First-principles data

WS3 in P-421m (at 0.5 GPa) was studied in PBE+D3(BJ), where its change in volume equals -4.305 %.
CrReS6 in No. 83 (pressure: 5 GPa) was studied in DFT (PBEsol), where its change in volume equals -3.699 %.
FeCu3Co4Mn4Ni4 in No. 107 (pressure: 2.5 GPa) was studied in DFT (PBE), where its change in volume equals -1.399 %.
Within r2SCAN meta-GGA, SnSi2CGe2 in P3m1 (at 5 GPa) is found to have a change in volume of -5.073 %.
Within DFT (PBEsol), Sc12MnCoTe4 in No. 189 (pressure: 6 GPa) is found to have a change in volume of -6.466 %.
Within DFT (PBE), LaYGa2O6 in No. 155 (pressure: 5 GPa) is found to have a change in volume of -2.819 %.
Within DFT (PBEsol), BaMnSb2 in No. 139 (pressure: 4 GPa) is found to have a change in volume of -7.577 %.
Ta2O5 in No. 139 (pressure: 7.5 GPa) was studied in DFT (PBEsol), where its change in volume equals -4.704 %.
Within DFT-LDA, ordered Cd0.5Hg0.5Se in No. 115 (pressure: 3 GPa) is found to have a change in volume of -4.509 %.
Zr3Mo3GaSn in No. 146 (pressure: 9 GPa) was studied in DFT (PBEsol), where its change in volume equals -4.989 %.
Within PBE+D3(BJ), CuBiAsCl in No. 160 (pressure: 3 GPa) is found to have a change in volume of -6.953 %.
Cu2ZnSnO4 in No. 99 (pressure: 1.5 GPa) was studied in r²SCAN+D3(BJ), where its change in volume equals -4.750 %.
LaBi2FeO6 in R3 (at 5 GPa) was studied in r2SCAN meta-GGA, where its change in volume equals -5.375 %.
anatase TiO2 in No. 141 (pressure: 6 GPa) was studied in DFT (PBEsol), where its change in volume equals -3.182 %.
LaLuO3 in No. 167 (pressure: 16 GPa) was studied in DFT (PBEsol), where its change in volume equals -8.994 %.
Within DFT (PBEsol), TaTiC2 in No. 123 (pressure: 5 GPa) is found to have a change in volume of -1.557 %.
CuPt-ordered InGaSb2 in R3m (at 1 GPa) was studied in DFT (PBEsol), where its change in volume equals -2.047 %.
Within DFT (PBEsol), GaAl3N4 in P-4m2 (at 5 GPa) is found to have a change in volume of -2.371 %.
Within DFT (PBEsol), Pb2HfSnO6 in I4mm (at 2 GPa) is found to have a change in volume of -1.270 %.
Sr2HfSnO6 in No. 123 (pressure: 3 GPa) was studied in DFT (PBE), where its change in volume equals -1.861 %.
Within r2SCAN meta-GGA, Pt2CuAl6 in No. 164 (pressure: 4 GPa) is found to have a change in volume of -2.915 %.
Within DFT (PBEsol), In2TeS in R-3m (at 4 GPa) is found to have a change in volume of -5.904 %.
WMoSe4 in P-3m1 (at 3 GPa) was studied in rev-vdW-DF2, where its change in volume equals -5.390 %.
Within DFT (PBE), tetra-auricupride (AuCu) (pressure: 3 GPa) is found to have a change in volume of -2.012 %.
Within DFT (PBE), beta-quartz SiO2 (pressure: 5 GPa) is found to have a change in volume of -3.587 %.
Ba2BiNbO6 in No. 123 (pressure: 4 GPa) was studied in DFT (PBEsol), where its change in volume equals -2.862 %.
ZrSi3C2Ge2 in No. 156 (pressure: 10 GPa) was studied in DFT (PBEsol), where its change in volume equals -6.565 %.
Within DFT (PBE), VO2 in No. 87 (pressure: 15 GPa) is found to have a change in volume of -11.71 %.
Within DFT (PBEsol), Hg3AsSe4I in P63mc (at 1.5 GPa) is found to have a change in volume of -5.905 %.
Within DFT (PBE), BaHfO2F2 in R3m (at 3 GPa) is found to have a change in volume of -2.495 %.
ordered Mg0.4Zn0.6O in No. 160 (pressure: 1.5 GPa) was studied in DFT (PBEsol), where its change in volume equals -1.074 %.
Within DFT (PBE), ordered RbCl0.8I0.2 in No. 123 (pressure: 1 GPa) is found to have a change in volume of -7.131 %.